## Ti-doped polar orthorhombic ZrO$_{2}$ (Pca2₁) with Ti on 25% of cation sites, at zero stress, single quasirandom Zr$_{24}$Ti$_{8}$O$_{64}$ supercell without domain walls, tensor axes: 1 long axis, 3 along P (P = 0 in fluorite)
GGA-PBEsol results
remark: not checked against measurements
elastic constant C44: 70 GPa
elastic constant C55: 50 GPa
elastic constant C66: 99 GPa

## polar orthorhombic (Pca21) ZrO$_{2}$ with Gd on 6.25% of the cation sites and compensating vacancies on 1.56% of the O sites, polar-phase (111) in-plane lattice, ε$_{∥}$ = +2%, this phase in its lowest-energy epitaxial orientation, single quasirandom Zr$_{30}$Gd$_{2}$O$_{63}$ supercell
r²SCAN+rVV10 results
volume per cation site: 35.17 Å³
mean in-plane stress (positive if tensile): 6.2 GPa

## one Ti atom on free-standing monolayer 1T-PtS2 with two S vacancies, one in each face and as close as they can be, where it lands, in a periodic sheet of 46 atoms
r²SCAN+rVV10 results
highest filled level relative to the vacuum (on the atom's side): -5.84 eV
lowest empty level relative to the vacuum (on the atom's side): -4.57 eV

## amorphous InGaZnO4 (cooled at 3 K/ps), Ga atom (neighbours O at 1.84, 1.84 and 2.02 Å; nearest metal Zn at 2.78 Å; 2.04 Å from the defect) with the most spin in its sphere at an O vacancy (charge +1; the missing O was bonded to 1 In, 1 Ga and 2 Zn; nearest metals Zn at 1.9 Å, Ga at 2.0 Å, In at 2.5 Å, Zn at 2.9 Å and Ga at 3.7 Å)
LAK on r²SCAN geometries results
remark: not checked against measurements; a learned potential made the glass; the isotropic part lacks core polarization; this form is never the stable one in HSE06
isotropic ⁶⁹Ga hyperfine coupling: 3176 MHz
principal ⁶⁹Ga hyperfine value (smallest in size): 3097 MHz
principal ⁶⁹Ga hyperfine value (middle in size): 3099 MHz
principal ⁶⁹Ga hyperfine value (largest in size): 3333 MHz

## CH$_{3}$N(CH$_{3}$)CH$_{2}$CHN(CH)CH$_{3}$* on Al/Co-terminated CoAl(110)
r²SCAN+rVV10//rev-vdW-DF2 results
remark: the same calculation in rev-vdW-DF2 missed its lab check; the slab's lower magnetic state isn't used
formation energy (against CH4(g), NH3(g) and H2(g)): 5.75 eV

## a-SiO$_{2}$ (4.1 OH/nm²), reaction [C2H3O2]* + MoOF4 → F* + [C2H3O2]MoOF3 at a full inhibitor layer of acetic acid (bound by AcOH + OH* → C2H3O2* + H2O; 3.4 per nm²), less one molecule per cell,, A = 1.45 nm² per cell
optB88-vdW//r²SCAN+rVV10 results
remark: not checked against measurements; one patch of a glass that a learned potential made; the slab has a lower form
reaction energy (from the separated reactants to the adsorbed products): -1.13 eV
reaction energy (from the separated reactants to the separated products): -0.10 eV

## neutral complex [Ag(C$_{2}$H$_{3}$O$_{2}$)(H$_{2}$O)$_{2}$] in water, distorted T-shaped, singlet, ligand bound by 1 carboxyl O; ligand, in any protonation state: acetate
B3LYP-D4/C-PCM with no outer waters results
highest harmonic wavenumber: 3843 cm-1

## isolated Au adatom on Cu(111)
RPBE results
remark: the same calculation in r2SCAN+rVV10 missed its lab check on barriers
hopping diffusion barrier in the easiest direction: 0.061 eV

## isolated Ar⁰–Ag⁰ atom pair, lowest state identified, spin-unrestricted SCF
scalar-relativistic r²SCAN results
net number of unpaired spins (1.2 Å apart): 1
net number of unpaired spins (1.3 Å apart): 1
net number of unpaired spins (1.4 Å apart): 1
net number of unpaired spins (1.5 Å apart): 1
net number of unpaired spins (1.6 Å apart): 1
net number of unpaired spins (1.8 Å apart): 1

## wurtzite gallium nitride, H-for-N substitution, neutral, H relaxed off-center, resembling a vacancy-interstitial pair
r²SCAN + T-matrix results
remark: not checked against measurements
resonant phonon-scattering frequency: 2.5 THz

## diamond cubic silicon, substitutional Te, overall spin moment 1 μB when the defect charge is +1, 0 μB when it is 0
HISS results
remark: such values missed their lab check
vertical emission energy if radiative (electron capture at charge +1): 0.11 eV
vertical photoionization energy (electron release from charge 0): 0.14 eV
vertical emission energy if radiative (hole capture at charge 0): 1.28 eV
vertical photoionization energy (hole release from charge +1): 1.31 eV

## a-Si$_{3}$N$_{4}$ with an areal density of 4.3 per nm² for NH$_{2}$ and 4.3 per nm² for NH, reaction N-H* + Ru(tmm)(CO)3 → N-Ru(CO)3(tmm·H)* (Ru(tmm)(CO)3 = tricarbonyl(trimethylenemethane)ruthenium) at a full inhibitor layer of butylamine (bound by BuNH2 → C4H11N*; 1.7 per nm²), A = 1.16 nm² per cell
r²SCAN+rVV10 results
remark: an unconfirmed saddle; one patch of a glass that a learned potential made; the slab has a lower form
Bader charge of the reacting N atom at the transition state: -1.53 e
Bader charge of the reacting H atom at the transition state: 0.37 e
Bader charge of the reacting Ru atom at the transition state: 0.93 e
Bader charge of the reacting C atom at the transition state: -0.10 e